Simulation summary

According to LDA, rhombohedral Cd₈Se₄Te₃S (No. 160) (remark: doubtful: it includes the strain energy of another functional's geometry) has a Cd₂SeTe–Cd₂SeS mixing energy (R3m endmembers as reference) of 7.487 meV atom⁻¹.